Calculations on the (11-20) face of rhombohedral InScZnO4 (R3m, #160) (6.8 Å film) with DFT-PBEsol yield a valence band maximum below the vacuum level of 5.50 eV.
Calculations on the (0001) face of trigonal Cu2HfP2 (P-3m1, #164) (6.1 Å film) with DFT-r2SCAN yield a D(E) averaged from about 0.2 eV below to about 0.2 eV above EF of 0.166 states/eV per atom.
With DFT-r2SCAN, we obtain for rhombohedral Mn3Fe4 (R-3m, #166) a D(E) averaged from about 0.2 eV below to about 0.2 eV above EF of 0.879 states/eV per atom, a spin polarization near EF of 53.47 % and a largest atomic spin magnetic moment of 2.281 Bohr magnetons.
Calculations on Zn substituting for Al in AlGaAs2 (P4/mmm) (1 in 8) with DFT-PBE yield a lattice parameter along the a axis of 3.790 Å, a lattice constant c of 5.347 Å, a mean dopant-site bond length (CN = 6) of 2.721 Å and a change in average atomic volume of 0.061 %.
With DFT (LDA), we obtain for substitutional sulfur on the arsenic site (SAs) (next to 3 Ga and 1 In) in monoclinic InGa2Al2As5 (Cm, #8) (1 in 15) a calculated ε(lowest unoccupied) − ε(highest occupied) of 0.000 eV.
Calculations on tetragonal ZrSi4GeN8 (I-4, #82) with DFT-PBE yield an electron band mass of 0.46 mₑ.
Calculations on a neutral missing silicon atom (VSi) (site 2 of 2) in tetragonal CSi5N8 (I-4, #82) (56-atom cell) with DFT-PBEsol yield a total spin magnetic moment of the cell of 4 Bohr magnetons and a largest atomic spin magnetic moment of 0.382 Bohr magnetons.
With DFT-PBE, we obtain for the (11-20) surface of delta-WN (P-6m2) (7.2 Å film) an average nearest-neighbour interatomic distance of 2.142 Å, a slab thickness d between the centres of the outermost atoms of 5.604 Å and a shortest nearest-neighbor distance of 2.104 Å.
With DFT-r2SCAN, we obtain for substitutional antimony on the tungsten site (SbW) (next to 6 Se) in trigonal WMoSe2Te2 (P3m1, #156) (16.7% Sb) (remark: doubtful) a total spin magnetic moment of the cell of 0.132 Bohr magnetons and a largest atomic spin magnetic moment of 0.043 Bohr magnetons.
With DFT (LDA), we obtain for the (11-20) face of trigonal Al4N3P (P3m1, #156) (8.2 Å film) an electron affinity of 3.58 eV.
Calculations on rhombohedral NaLiNb2O6 (R3, #146) with SevenNet-0 (machine-learned potential) yield a ΔHf of -2.47 eV atom⁻¹.
Calculations on substitutional antimony on the silicon site (Sb_Si) (site 3 of 3) in tetragonal VSi5C6 (P-4m2, #115) (20% Sb) with DFT-PBEsol yield a D(E) averaged from about 0.4 eV below to about 0.4 eV above EF of 0.326 states/eV per atom.
With DFT-PBE, we obtain for rhombohedral CdZnGe2O6 (R3, #146) an electron band mass of 0.22 mₑ.
With PET-OMat-S (machine-learned potential), we obtain for SnGeSeTe (Pm) (remark: doubtful: it includes the strain energy of another functional's geometry) a ΔHf of -0.23 eV atom⁻¹.
Calculations on a neutral missing selenium atom (VSe) (site 1 of 2) in trigonal Hf2SSe2Te (P3m1, #156) (24-atom cell) with PBE+D3(BJ) yield a D(E) averaged from about 0.4 eV below to about 0.4 eV above EF of 0.341 states/eV per atom.
Calculations on the (10-10) face of rhombohedral cesium dichloroiodide (CsICl2) (R-3m, #166) (7.2 Å film) with DFT-r2SCAN yield an average nearest-neighbour interatomic distance of 2.797 Å, a slab thickness d between the centres of the outermost atoms of 5.535 Å and a shortest nearest-neighbor distance of 2.471 Å.
Calculations on the (001) surface of AuInSn (C2/m) (5.8 Å film) with DFT-PBE yield a D(E) averaged from about 0.2 eV below to about 0.2 eV above EF of 0.552 states/eV per atom.
Calculations on the (10-10) surface of wurtzite AlAs (P63mc) (13.9 Å film) with rev-vdW-DF2 yield a valence band maximum below the vacuum level of 5.49 eV. In experiments on AlAs (F-43m), the ionisation energy is 6 eV.
Calculations on substitutional aluminum on the antimony site (AlSb) (next to 2 S, 1 Se and 3 Te) in monoclinic Sb2SeSTe (P2/m, #10) (1 in 16) with PBE+D3(BJ) yield a lattice parameter along the a axis of 6.995 Å, a b-axis lattice constant of 4.052 Å, a lattice constant c of 9.765 Å, a mean dopant-site bond length (CN = 6) of 2.706 Å and a change in average atomic volume of -0.735 %.
With DFT-PBE, we obtain for the (1 1 0) face of orthorhombic ordered NiGe0.5Si0.5 (Pmm2, #25) (6.9 Å film) a D(E) averaged from about 0.2 eV below to about 0.2 eV above EF of 0.373 states/eV per atom.
Calculations on the (1 0 0) face of tetragonal ordered Hf0.5Zr0.5O2 (I-4m2, #119) (6.0 Å film) with HSE06@PBE yield an electron affinity of 2.09 eV.
With DFT-PBEsol, we obtain for orthorhombic Zr2TaAu (Ama2, #40) a mean bond length at the Ta site for 14-fold coordination of 3.101 Å.
With DFT-PBE, we obtain for the (1 1 1) face of fluorite-type strontium fluoride (10.1 Å film) an average nearest-neighbour interatomic distance of 2.522 Å, a slab thickness d between the centres of the outermost atoms of 8.406 Å and a shortest nearest-neighbor distance of 2.518 Å.
Calculations on orthorhombic ordered Si0.5Sn0.5 (Imm2, #44) with DFT-r2SCAN yield an average volume per atom of 27.0 Å^3/atom.
With DFT (LDA), we obtain for full-Heusler MnCo2Sb a calculated band gap Eg of 0.00 eV.
With DFT-r2SCAN, we obtain for the (11-20) face of hexagonal ordered Hf0.5Zr0.5 (P-6m2, #187) (4.8 Å film) a work function of 3.24 eV.
With DFT-PBE, we obtain for monoclinic PtPdCo2Si3Ge (Pm, #6) an average volume per atom of 13.8 Å^3/atom.
With SevenNet-l3i5 (machine-learned potential), we obtain for B4PN3 (P-43m) an average volume per atom of 7.0 Å^3/atom.
With r²SCAN+D4, we obtain for the (0 0 1) face of B1 indium nitride (9.3 Å film) a D(E) averaged from about 0.2 eV below to about 0.2 eV above EF of 0.128 states/eV per atom.
Calculations on cubic BaCaZrTiO6 (F-43m, #216) with DFT-r2SCAN yield an average volume per atom of 13.2 Å^3/atom.
Calculations on the (110) surface of B2 NiAl (Pm-3m) (8.2 Å film) with DFT-PBE yield an average nearest-neighbour interatomic distance of 2.454 Å, a slab thickness d between the centres of the outermost atoms of 6.261 Å and a shortest nearest-neighbor distance of 2.410 Å.
With DFT-PBE, we obtain for tetragonal PdAu2 (I4/mmm, #139) (remark: doubtful) a D(E) averaged from about 0.2 eV below to about 0.2 eV above EF of 0.400 states/eV per atom.